DFT results

MgCaNa2As2 in P-4m2 / N12 (remark: doubtful) / one-third of the trace of the high-frequency dielectric tensor: 8.568 / direction-averaged n(0): 2.927
CuKTe in P-6m2 / PBEsol (remark: doubtful) / one-third of the trace of the high-frequency dielectric tensor: 8.261 / average κL at room temperature: 3.081 W/m·K / κph(300 K) perpendicular to the c axis: 4.067 W/m·K / κph ∥ c at room temperature: 1.109 W/m·K / direction-averaged lattice contribution to the thermal conductivity at room temperature with every element isotopically pure: 3.123 W/m·K / direction-averaged n(0): 2.874
Sr2Sb2O2S3 in C2/m, (001)-plane biaxial strain: +1.2% / PBEsol (remark: doubtful) / one-third of the trace of the high-frequency dielectric tensor: 9.136 / direction-averaged n(0): 3.023
Sr5BaSi2O10 in Fmm2 / SOGGA11 / one-third of the trace of the high-frequency dielectric tensor: 3.544 / direction-averaged n(0): 1.883
InSc2Y3N6 in C2/m, uniaxial strain ε = +2.4% along [010] / r2SCAN (remark: doubtful) / one-third of the trace of the high-frequency dielectric tensor: 8.626 / direction-averaged n(0): 2.937
Ba2MgV2O8 in R-3m / AK13 / one-third of the trace of the high-frequency dielectric tensor: 3.540 / direction-averaged n(0): 1.881 / ne − no: 0.056
TiK2H6 in P-62m, in the K2HfH6 lattice / LDA / one-third of the trace of the high-frequency dielectric tensor: 4.363 / direction-averaged n(0): 2.089 / ne − no: 0.436
zinc-blende ZnSe in F-43m, uniaxial strain ε = +1.5% along [110] / PBEsol (remark: doubtful) / one-third of the trace of the high-frequency dielectric tensor: 7.462 / direction-averaged n(0): 2.732 [measured: unstrained ZnSe (zincblende, F-43m): electronic permittivity 6.2 (300 K), refractive index 2.43 (at 1400 nm, 300 K)]
Zr3HfO8 in P1 / r2SCAN+D3(BJ)-ATM / one-third of the trace of the high-frequency dielectric tensor: 4.955 / direction-averaged n(0): 2.226
CaBr2Cl2 in P-1 / r2SCAN+D4 / one-third of the trace of the high-frequency dielectric tensor: 3.637 / direction-averaged n(0): 1.907
CaRb2Cl4 in I4/mmm / PBEsol / one-third of the trace of the high-frequency dielectric tensor: 2.533 / direction-averaged n(0): 1.592 / ne − no: 0.001
AcLa2Na3Te6 in C2/m / PBEsol / one-third of the trace of the high-frequency dielectric tensor: 7.230 / direction-averaged n(0): 2.689
In3AlP4 in I-42m, -0.8% biaxial strain in the (100) plane / r2SCAN+D3(BJ)-ATM / one-third of the trace of the high-frequency dielectric tensor: 8.893 / direction-averaged n(0): 2.982
B3PAsSb in Cm / PBEsol (remark: doubtful) / one-third of the trace of the high-frequency dielectric tensor: 10.57 / direction-averaged n(0): 3.251
Al4Sr6As5P3 in P1 / PBEsol (remark: doubtful) / one-third of the trace of the high-frequency dielectric tensor: 9.197 / direction-averaged n(0): 3.033
PbIrNb in F-43m / PBEsol (remark: doubtful) / one-third of the trace of the high-frequency dielectric tensor: 24.02 / direction-averaged n(0): 4.901